Computed values

| Formula | Method | Remark | Substitutional defect formation energy with chemical potentials from solid α-Sn and solid Ir [eV] |
|---|---|---|---|
| Sn in place of one Ir atom 4.6 Å below the stepped Ir(211) surface | r2SCAN+rVV10 on rescaled rev-vdW-DF2 geometries | the same calculation in rev-vdW-DF2 missed its lab check on pure metals | 0.68 |